Calculated properties

| crystal | space group | case | method | remark | result |
|---|---|---|---|---|---|
| SiC (polytype 3C, space group F-43m, dopant Mn, C-site dopant occupancy 3.12%, concentration 1.5×10²¹ cm⁻³) | - | dopants neutral and periodically arranged, cell fixed at undoped r2SCAN, Wyckoff site symmetry m, no SOC | LAK on r2SCAN geometries | not checked against measurements; another form is close in energy, and other methods may prefer it; the valence band edge is ill-defined | shift on doping of the fourth-lowest level into which the valence band edge splits (minority spin) 0.546 eV; spectral weight of the fourth-lowest level into which the valence band edge splits (minority spin) 13 % |
| bare a-Al₂O₃ | - | C atom (in C4H12NSi; bonded to 3 H and N; one of 2 alike) of reacted SiMe3(NMe2) (split into C4H12NSi (on Al and O) and CH3 (on Al)), coverage 0.90 per nm² | r2SCAN on r2SCAN+rVV10 geometries | one small patch, and a learned potential made the glass; other products may be lower | initial-state Bader charge of C (no core hole) 0.28 e; Bader charge of C with the core hole (hole charge included) -0.78 e; core-hole-induced increase in the adsorbate's Bader electron count (overestimates CT) 0.10; full span of initial-state C 1s XPS shifts within the set of like atoms (highest − lowest) 0.08 eV |
| 4H-SiC | P63mc | Al on Si's site next to interstitial C, 4H polytype, charge +3, Cs symmetry, atom: the defect's Al, with 5 C and 2 Si as neighbours | r²SCAN | further local modes may be missing | single-atom spring constant k_max along the stiffest direction with all other atoms clamped 33.2 eV/Å²; on-site IFC (intermediate axis, other atoms fixed) 20.6 eV/Å²; on-site force constant along the softest direction (all other atoms fixed) 10.7 eV/Å² |
| zircon-type HfSiO₄ | - | Y_Hf–V_O center, in its lowest form at each charge | r²SCAN | the pair may not be bound; not checked against measurements | ε(-/2-) − Ev 5.99 eV; ∂(ε(-1/-2) − E_VBM)/∂P 14 meV/GPa; pressure coefficient of the (-1/-2) transition level relative to the conduction band, as depth below the CBM 11 meV/GPa |
| monolayer CuBiP₂S₆ with a CuInP₂S₆-type structure | - | in a form with no polar shift, on the polar form's lattice | HSE06 on r2SCAN+rVV10 geometries | not checked against measurements | ΔE relative to the polar state 229.77 meV per 10-atom cell |
| 2H-MoTe₂ (P63/mmc) with a substitutional Re_Mo density of 4.1×10²⁰ cm⁻³ (3.12% of the Mo sublattice) | - | bulk layered crystal, periodic array of neutral dopants, at the undoped r2SCAN+rVV10 lattice, a competing form, site symmetry -6m2 | r2SCAN+rVV10 | not checked against measurements | energy relative to the favored configuration with site symmetry mm2 0.08 eV; average Re nearest-neighbor distance 2.692 angstrom; displacement Δr of Re relative to the host lattice site 0.00 angstrom; total magnetic moment per dopant 0.67 μB |
| amorphous In-Ga-Zn-O (In:Ga:Zn = 1:3:6) | - | Zn atom (neighbours O at 1.96, 1.98, 1.98 and 2.09 Å; nearest metal Zn at 2.71 Å; 2.54 Å from the defect) at an O vacancy (charge +2; the missing O was bonded to 2 Ga and 2 Zn; nearest metals Zn at 2.1 Å, Ga at 2.5 Å, Zn at 2.5 Å, Ga at 3.3 Å and Ga at 3.3 Å) | HSE06 on r2SCAN geometries | such values missed their lab check; a learned potential made the glass; includes a lasting rearrangement of the glass | ⁶⁷Zn NQCC (C_Q) 14.2 MHz; ηQ 0.57 |
| bare θ-TaN(0001), ending in Ta | - | surface Ta atom (bonded to H and 3 N, and to Si of the adsorbate; level with the adsorbate-free surface's top heavy atom) beside reacted SiMe3(NMe2) (split into C4H12NSi (on Ta), CH2 (on Ta) and H (on Ta)), coverage 1.12 per nm² | r2SCAN on r2SCAN+rVV10 geometries | the surface is metastable, as it has a lower form; other products may be lower | initial-state Bader charge of Ta (no core hole) 1.10 e; Bader charge of Ta with the core hole (hole charge included) 0.43 e |